Calculated properties

formula & system & functional & remark & result \\
\hline
a 2-atom Ru cluster on a free monolayer of MoS2, with one top S in 16 missing & lowest form found, unreacted with the surface & r2SCAN+rVV10 & this method missed its lab check & E/atom above the bulk metal 2.37 eV; cluster binding energy per atom with respect to atoms in vacuum (> 0 if bound) 4.30 eV \\
aqueous-phase deprotonation reaction [Sc(OH)(H2O)5]²⁺ → [Sc(OH)2(H2O)4]⁺ + H⁺ & - & DLPNO-CCSD(T)/CBS//B3LYP-D4 plus ωB97M-V/SMD solvation with no outer waters and a literature proton hydration energy & the same calculation in ωB97M-V/SMD missed its lab check; the method's mean absolute error on like measurements is 4.4 log units; a structure keeps a stray imaginary mode & acid dissociation constant (pKa) at 25 °C 5.0 \\